Computed values

Crystal  Space group  System  Theory  Remark  Result
cesium copper fluoride (CsCuF₅)  Immm  -  r2SCAN  -  mean atomic volume 16.2 Å³ per atom
Nb3Mo3NiAl  Pmm2  -  PBEsol  -  mean density of states in a window of roughly ±0.2 eV centred on EF 1.202 states/eV per atom; arithmetic mean of the Voigt and Reuss shear moduli 88.82 GPa; aggregate Young's modulus Y (VRH) 234.1 GPa; νH 0.318; longitudinal acoustic velocity (polycrystalline average) 6.154 km/s; polycrystalline transverse sound velocity 3.181 km/s
Al7P4Sb3  R3  -  AM05  doubtful: it includes the strain energy of another functional's geometry  E_f -0.30 eV atom⁻¹
In2CN2O2  P63/mmc  -  PBEsol  -  effective mass of electrons 0.41 m_e
Zn₂GeSiSbP₃  P1  -  PET-MAD-S 1.6 (machine-learned potential)  -  E_f -0.23 eV atom⁻¹
FeCuC5N6O  I4mm  +1.2% biaxial strain in the (001) plane  HSE06  -  lattice parameter a 7.188 Å; c-axis lattice parameter 10.99 Å; ρ 1.635 g/cc; avg. NN distance rNN 1.242 Å; longest N–X distance (X = first-shell neighbor) 1.152 Å; strain perpendicular to the (001) plane -0.342 %
AlBAs2  R3m  -2% biaxial strain in the (0001) plane  PBEsol  without LO-TO splitting  ω_max(Γ) 634 1/cm
PoAlGaSe₄  I-4  -  BLYP  -  average high-frequency dielectric constant 8.311; isotropically averaged refractive index n(λ → ∞) 2.883; birefringence (ne − no) -0.477